Simulation summary

At the PBE level, orthorhombic IrWO₅(010) surface (space group Amm2) (7.8 Å film) (remark: doubtful: it includes the strain energy of another functional's geometry) shows a surface energy σ of 0.5 J/m².
According to revPBE, a (111)-oriented film of Ni₃Fe (about 10 Å thick, with Pt for the outermost Ni) has a N(E) within ~0.2 eV of EF of 0.741 states/eV per atom and a maximum spin magnetic moment on a single atom of 3.055 μ_B.
At the r2SCAN+D3(BJ) level, a two-dimensional crystal of monoclinic ordered Sn₀.₅Ge₀.₅S₂ (space group P2/m) (1 layer) shows an ionization potential (IP) of 6.8 eV.
At the PBEsol level, orthorhombic ordered Mg₀.₂₅Zn₀.₇₅O(010) surface (space group Amm2) (11.7 Å film) shows a mean nearest-neighbor separation of 1.906 Å, a film thickness measured between the outermost atomic centers of 10.74 Å and a minimum nearest-neighbour distance of 1.844 Å.
At the LDA level, a two-dimensional crystal of orthorhombic ordered W₀.₅Mo₀.₅Te₂ (space group Pmn2₁) (1 layer) shows a N(E) within ~0.2 eV of EF of 0.176 states/eV per atom.
At the LDA level, the (110) surface of MgO (space group Fm-3m) (4.5 Å film) shows an electron affinity χ of 3.1 eV. Experimentally, MgO (Fm-3m) has an electron affinity of 1 eV.
At the HSE06@PBE level, B1 LiCl shows a calculated band-gap energy of 7.7 eV. In the lab, it shows a band gap of 9.5 eV (rock-salt, approximate).
At the r²SCAN level, a sheet of W2SnMoS6Se2 (remark: doubtful: it includes the strain energy of another functional's geometry) shows an E_mix (reference: WMoS₃Se and WSnS₃Se sheets of the same type) of 121.7 meV atom⁻¹.